compound	system	method	remark	C_Q (e²qQ/h) of ¹⁷O [MHz]
a-InGaZnO4 at a low density of 5.53 g/cm³	O atom (bonded to 1 In and 2 Ga at 1.81 to 2.14 Å), sample 1, generated by quenching, no defect introduced	HSE06 on r2SCAN geometries	such values missed their lab check; a learned potential made the glass	4.63